DFT results

- half-Heusler MgNiSb (space group F-43m, No. 216): HSE06 calculated density 6.23 g/cm^3, energy above the lowest-energy combination of other phases -37 meV atom⁻¹
- trigonal RbNa2In(PO4)2 (space group P-3, No. 147): r²SCAN+rVV10 net magnetization 0.0 μ_B/atom